First-principles data

We ran r2SCAN meta-GGA on the delafossite CuGaO2(11-20) surface (space group R-3m, no. 166) (5.9 Å thick film) and found that its conduction band minimum below the vacuum level is 3.82 eV.

When the trigonal Ge2 Se1 Sn1 Te2(11-20) surface (space group P3m1, no. 156) (6.2 Å thick film) is calculated with HSE06 hybrid DFT, the conduction band minimum below the vacuum level is 4.14 eV.

When a sheet of rhombohedral Bi2Se3 (space group R-3m) (3 layers) is calculated with optB88-vdW, the conduction band minimum below the vacuum level is 5.35 eV.

When a (11-20) surface slab of Ga1 Li1 S2 (≈8-Å-thick layer with the outermost S substituted by Se, indices in the ordered crystal's lattice basis) is calculated with r2SCAN+rVV10, the conduction band minimum below the vacuum level is 3.89 eV.

When a two-dimensional structure of rhombohedral Sb2 Te3 (space group R-3m, no. 166) (1L) is calculated with HSE06 hybrid DFT, the conduction band minimum below the vacuum level is 4.08 eV.

We ran DFT (PBE) on the rhombohedral Pb1 S2 Sn1(11-20) surface (space group R-3m, no. 166) (4.2 Å thick film) and found that its conduction band minimum below the vacuum level is 3.25 eV.

When a sheet of InGa2AlS6 (space group Cm) (1 layer) is calculated with revPBE+D3(BJ) (remark: doubtful), the conduction band minimum below the vacuum level is 4.98 eV.

When O2 Ti1 (rutile, P42/mnm) is measured, the electron affinity is 4 eV. When the orthorhombic O2 Ti1(010) surface (space group Pnma, no. 62) (5.7 Å thick film) is calculated with HSE06 hybrid DFT, the conduction band minimum below the vacuum level is 3.95 eV.

We ran DFT (PBEsol) on the (110) surface of Sc3InAlN5 (space group I4mm) (4.4 Å film) and found that its conduction band minimum below the vacuum level is 3.10 eV.

When the trigonal Pb3 S2 Se1(11-20) surface (space group P-3m1, no. 164) (4.2 Å thick film) is calculated with DFT (PBEsol), the conduction band minimum below the vacuum level is 3.16 eV.

When the monoclinic In1 Sb3 Se2 Te4(010) surface (space group Cm, no. 8) (4.2 Å thick film) is calculated with DFT (PBE), the conduction band minimum below the vacuum level is 3.68 eV.

When the orthorhombic Si5 Sn1(010) surface (space group Imm2, no. 44) (H-terminated 17.8 Å slab) is calculated with DFT (PBEsol), the conduction band minimum below the vacuum level is 3.84 eV.

We ran PBEsol+D3(BJ) on the rocksalt CsCl(110) surface (4.9 Å thick film) and found that its conduction band minimum below the vacuum level is 1.16 eV.

When the trigonal ordered In0.25Al0.75N(11-20) surface (space group P3m1, no. 156) (6.4 Å thick film) is calculated with DFT (PBEsol), the conduction band minimum below the vacuum level is 4.00 eV.

When the PbFCl-type BaFCl(100) surface (4.3 Å thick film) is calculated with PBE0@PBE, the conduction band minimum below the vacuum level is 1.08 eV.

When the (010) surface of InGa2As3 (space group Cmc21) (7.1 Å film) is calculated with HSE06@PBE, the conduction band minimum below the vacuum level is 3.61 eV.